Calculated properties

According to MGGAC, trigonal Ag<sub>2</sub>Al<sub>7</sub> (11-20) (P-31m) (slab thickness = 7.6 Å) has a density of states N(E) averaged over approximately E<sub>F</sub> ± 0.2 eV of 0.333 states/eV per atom.
According to hybrid DFT (HSE06), the (001) surface of ZrIr2 (I41/amd) (12.3 Å film) has a density of states N(E) averaged over approximately E<sub>F</sub> ± 0.2 eV of 0.552 states/eV per atom.
At the DFT (LDA) level, the (100) face of Zr2TiRuN4 (zirconium titanium ruthenium nitride) (P21/m, no. 11) (slab thickness = 10.2 Å) shows a density of states N(E) averaged over approximately E<sub>F</sub> ± 0.2 eV of 0.331 states/eV per atom.
According to WC, a (100) film of Y8Ag2Ga (about 8 Å thick (on the ordered crystal's own axes)) has a density of states N(E) averaged over approximately E<sub>F</sub> ± 0.2 eV of 1.278 states/eV per atom.
At the DFT (r2SCAN) level, tetragonal AuSn<sub>5</sub>Sb<sub>4</sub> (100) (I4/mmm) (slab thickness = 6.4 Å) (remark: doubtful) shows a density of states N(E) averaged over approximately E<sub>F</sub> ± 0.2 eV of 0.426 states/eV per atom.
At the DFT (PBEsol) level, the (001) surface of Zr3Al2O (P4132) (7.3 Å film) shows a density of states N(E) averaged over approximately E<sub>F</sub> ± 0.2 eV of 0.695 states/eV per atom.
According to vdW-DF-cx, a (11-20) thin film of MgScIr<sub>2</sub>Ga<sub>2</sub> (around 9 Å in thickness) (remark: doubtful) has a density of states N(E) averaged over approximately E<sub>F</sub> ± 0.2 eV of 0.438 states/eV per atom.
At the DFT (PBEsol) level, the (001) surface of SrMg2Ag (Cmcm) (12.6 Å film) shows a density of states N(E) averaged over approximately E<sub>F</sub> ± 0.2 eV of 0.565 states/eV per atom.
According to DFT (LDA), the (10-11) surface of Au3AgSn3 (R-3) (12.9 Å film) has a density of states N(E) averaged over approximately E<sub>F</sub> ± 0.2 eV of 0.423 states/eV per atom.
According to hybrid DFT (HSE06), the (110) surface of Sc5PdGa4 (P4/mmm) (4.7 Å film) has a density of states N(E) averaged over approximately E<sub>F</sub> ± 0.2 eV of 0.863 states/eV per atom.
At the hybrid DFT (HSE06) level, the (110) surface of Sn3Sb2As (I4/mmm) (12.0 Å film) shows a density of states N(E) averaged over approximately E<sub>F</sub> ± 0.2 eV of 0.325 states/eV per atom.
At the DFT (r2SCAN) level, the (101) surface of Ti4IrRh (P4/mmm) (5.8 Å film) shows a density of states N(E) averaged over approximately E<sub>F</sub> ± 0.2 eV of 0.971 states/eV per atom.